According to r2SCAN+rVV10, a top Mg atom (originally bonded to 5 Cl) carrying 1 PMe3 on (10-14)-oriented MgCl2 surface (1.56 nm² slab cell) has a Bader partial charge on the magnesium atom of 1.72 e, a net Bader charge of all ligands of 0.04 e, a displacement of the Mg atom toward the vacuum of 0.32 Å, a shortest magnesium–surface bond length of 2.44 Å and a number of surface bonds retained by the Mg atom of 5.